With DFT (r2SCAN), we obtain for P-site Mo in Ag$_{3}$PS$_{4}$ in Pmn2$_{1}$, no. 31 (1/4 substitution) a lattice parameter a of 7.702 angstrom, a b lattice parameter of 6.859 angstrom, a lattice parameter c of 6.622 angstrom, an average bond length at the dopant site (4 nearest neighbors) of 2.248 angstrom and a relative change in volume per atom of 1.848 %.

Calculations on Al$_{7}$As$_{4}$Sb$_{3}$ in Cm, no. 8 with hybrid DFT (HSE06) yield a lattice parameter a of 29.78 angstrom, a b lattice parameter of 4.166 angstrom and a lattice parameter c of 5.876 angstrom.

Calculations on AlAs$_{2}$Ga$_{5}$N$_{4}$ in Cm, no. 8 with DFT (r2SCAN) yield a lattice parameter a of 12.83 angstrom, a b lattice parameter of 3.441 angstrom and a lattice parameter c of 8.162 angstrom.

Calculations on Ir-site Cu (site 1 of 3) in Ge$_{3}$Ir$_{4}$La$_{2}$Ti in C222, no. 21 (1/12 substitution) with DFT (r2SCAN) yield a lattice parameter a of 5.912 angstrom, a b lattice parameter of 5.935 angstrom, a lattice parameter c of 10.71 angstrom, an average bond length at the dopant site (4 nearest neighbors) of 2.482 angstrom and a relative change in volume per atom of -0.094 %.